Calculated properties

## Cu2ZnSiS2Se2 (P1)
DFT-r2SCAN results
volume per atom: 19.4 Å3/atom

## tetragonal ScBi$_2$O$_4$I (#123)
MACE-MPA-0 (machine-learned potential) results
volume per atom: 17.8 Å3/atom

## trigonal Cd$_2$TeSe (#156)
PET-OMAD-S+D3(BJ) (machine-learned potential) results
volume per atom: 30.0 Å3/atom

## tetragonal Fe$_2$CuAl$_3$ (#123)
DFT-PBEsol results
volume per atom: 11.9 Å3/atom

## rhombohedral Co$_2$NiCu (#160)
SevenNet-0 (machine-learned potential) results
volume per atom: 11.2 Å3/atom

## cubic Ta$_3$TiRh$_4$Cu$_{16}$ (#215)
DFT-r2SCAN results
volume per atom: 12.6 Å3/atom

## tetragonal Nb$_7$Mo (#139)
DFT-PBEsol results
volume per atom: 17.2 Å3/atom

## orthorhombic Ba$_2$Lu$_2$CuAgS$_6$ (#38)
PET-MAD-S 1.6+D3(BJ) (machine-learned potential) results
volume per atom: 22.5 Å3/atom

## trigonal Sr$_2$PtSn$_6$ (#164)
DFT-PBEsol results
volume per atom: 26.1 Å3/atom

## hexagonal Ti$_4$AlSnC$_2$ (#187)
DFT-PBEsol results
volume per atom: 14.1 Å3/atom

## monoclinic K$_5$AuCl$_4$ (#12)
DFT-r2SCAN results
volume per atom: 32.3 Å3/atom

## tetragonal La$_2$Rh$_2$In (#127)
SevenNet-l3i5 (machine-learned potential) results
volume per atom: 23.9 Å3/atom

## tetragonal BeCd$_2$HgTe$_4$ (#121)
PBE0 results
volume per atom: 31.4 Å3/atom

## monoclinic AlInSe$_2$ (#8)
r2SCAN+D3(BJ) results
volume per atom: 27.0 Å3/atom

## trigonal Ga$_3$AlPAs$_3$ (#156)
DFT-r2SCAN results
volume per atom: 22.1 Å3/atom

## monoclinic Cu$_2$In$_2$Se$_3$S (#5)
DFT-r2SCAN results
volume per atom: 23.7 Å3/atom